DFT results

compound, space group, functional, amount by which the random phase approximation underestimates the cohesive energy [eV/atom]
Al₂SrSiO₃N₂, "P2₁2₁2₁, orthorhombic", derived from diffusion Monte Carlo on cohesion (with LDA's fixed nodes) and from the RPA on formation and cohesion (on r2SCAN's orbitals), 0.26